First-principles data

* clean Si(111)(2×2), adatom–rest-atom model, S atom (in C2H5S; bonded to C, and to Si of the surface) of reacted EtSH (split into C2H5S (on Si) and H (on Si)), at a coverage of 0.65/nm²: PBEsol ΔSCF on r²SCAN+rVV10 geometries (remark: its lab check passed, but had no case like this; the real surface's full reconstruction is left out; other products may be lower) BE(S 2p3/2) relative to E_vac of the surface prior to adsorption (single-line experimental calibration) 166.82 eV
* α-cristobalite SiO2(101) with 4.9 single silanols per nm², S atom (in HMnS; bonded to H and Mn; accepting an H bond from O) of the adsorbed product of the step O-Mn(EtCp)* + H2S → O-Mn(SH)* + EtCpH (earlier: Mn(EtCp)2 binds at O-H and loses EtCp as EtCpH), coverage 0.61 per nm²: HSE06 ΔSCF on r²SCAN+rVV10 geometries (remark: its lab check passed, but had no case like this; the product may have lower forms) BE(S 2p3/2) relative to E_vac of the surface prior to adsorption (single-line experimental calibration) 167.37 eV
* bare zinc-blende ZnS(110), surface S atom (bonded to 3 Zn, and to Mo of the adsorbate; 0.2 Å below the adsorbate-free surface's top heavy atom) beside intact adsorbed MoO2Cl2, coverage 0.82 per nm²: HSE06 ΔSCF on r²SCAN+rVV10 geometries (remark: its lab check passed, but had no case like this) BE(S 2p3/2) relative to E_vac of the surface prior to adsorption (single-line experimental calibration) 167.57 eV, S 2p3/2 binding energy shift relative to the substrate peak 0.51 eV
* amorphous In3GaZn2O8 capped with amorphous Al2O3, added S atom (bonded to 2 O at 1.64 to 1.66 Å with an angle of 98°; 1.3 Å into the amorphous In3GaZn2O8 from the interface) at an O vacancy with added S (charge +4; 1.3 Å into the amorphous In3GaZn2O8 from the interface) in a stack: PBEsol ΔSCF on HSE06 geometries (remark: atoms' shifts narrowly missed their lab check; one small model of the interface; includes a wider rearrangement of the stack; atoms move off their sites; the passivant doesn't stay bonded at the defect) S 2p3/2 core level to amorphous In3GaZn2O8 VBM energy separation (calibrated to one measured peak) 164.16 eV
* hydroxylated wurtzite ZnO(0001), with 5.6 bridging OH per nm², S atom (bonded to 2 H, and to Zn of the surface) of intact adsorbed H2S, coverage 0.92 per nm²: HSE06 ΔSCF on r²SCAN+rVV10 geometries (remark: its lab check passed, but had no case like this; the slab has an unscreened polarization field; the slab's own field lowers the top's lines by roughly 0.2 eV against the substrate's; at best metastable, as a reacted form is lower; a bond of the surface opens) BE(S 2p3/2) relative to E_vac of the surface prior to adsorption (single-line experimental calibration) 167.96 eV
* hydroxyl-terminated alpha-Al2O3(1-102) with 4.1 terminal and 4.1 bridging OH groups per square nanometer, S atom (in C2H5S; bonded to C, and to Al of the surface; accepting 2 H bonds from O) of reacted EtSH (split into C2H5S (on Al) and H (on O)), at a coverage of 0.82/nm²: r²SCAN ΔSCF on r²SCAN+rVV10 geometries (remark: its lab check passed, but had no case like this; other products may be lower) BE(S 2p3/2) relative to E_vac of the surface prior to adsorption (single-line experimental calibration) 166.78 eV